{"formula": "monoclinic HfO2", "case": "W substituting for Hf (WHf), net magnetization 2 μB (q = -2), 1 μB (q = -3), metastable geometry for q = -2", "xc": "HISS", "remark": "one charge is never the lowest (negative U); the same atoms are lower as another defect; such values missed their lab check", "relaxation energy in charge state -2, from the equilibrium geometry of charge state -3 [eV]": 1.51}